DFT results

| Compound | System | Functional | Remark | O 1s BE shift (initial state only) vs. mean O BE of the defect-free film [eV] | Initial-state ΔBE(O 1s) vs. the same atom without the defect [eV] |
|---|---|---|---|---|---|
| amorphous InGaZnO4 of low density (4.75 g/cm³) | O atom (bonded to 2 In and 1 Ga; 3.16 Å from the defect) at interstitial H (charge +1; as a hydroxyl; nearest metals Zn at 2.4 Å, In at 2.5 Å, Zn at 2.6 Å, Ga at 3.3 Å and Ga at 3.7 Å) | r2SCAN | not checked against measurements; a learned potential made the glass; without the cell's charged background, about 0.2 eV higher per unit of positive charge; with the core hole its sign may differ | 0.02 | 0.28 |